Calculated properties

compound	symmetry	method	formation energy [eV per atom]
Ca2Pt2Pb	C2/c	DFT (r2SCAN)	-0.9
monoclinic Sn₂CuSb₃	Cc, no. 9	r2SCAN+rVV10	0.0
monoclinic Sn₃Au₈	C2/m, no. 12	r2SCAN+rVV10	0.0
triclinic HfCd₈Hg₃Se₁₂	P1, no. 1	r2SCAN+rVV10	-0.6